Calculated properties

We ran rev-vdW-DF2 on the surface reaction cyclo[CH(SiCl)CHCHCHCH]* → (C5H5)* + SiCl* over the Si-terminated (10-12) plane of TaSi2 (remark: not checked against measurements) and found that its reaction energy relative to isolated adsorbed species, without coadsorbate interactions is -0.06 eV. When the bond-scission step SiIN(C(CH3)(NCH(CH3)2))(CH(CH3)2)(ad) → I(ad) + SiN(C(CH3)(NCH(CH3)2))(CH(CH3)2)(ad) on the Si-terminated (111) facet of NiSi2 is calculated with optB88-vdW//rev-vdW-DF2 (remark: not checked against measurements), the reaction energy relative to isolated adsorbed species, without coadsorbate interactions is -0.20 eV. When the reaction N (adatom) + Si (top layer) → N (top layer) + Si (adatom) (an adatom's exchange into the top layer) on clean Si(001)-(2×1) under +3.0% biaxial strain (2.51 nm² surface cell) is calculated with r²SCAN+rVV10 (remark: not checked against measurements; a bare dimer is flat rather than buckled in some state; on this stretched face a flat dimer may be lower), the reaction energy (ΔE_rxn) is 0.73 eV. We ran RPBE//rev-vdW-DF2 on SiI3OC(CH3)(CHC(CH3)(O))* → acac* + SiI3* on Co/Si-terminated CoSi(100) (acac: acetylacetonate) (remark: not checked against measurements; a lower, chelated state may have been missed) and found that its reaction energy relative to isolated adsorbed species, without coadsorbate interactions is -1.33 eV.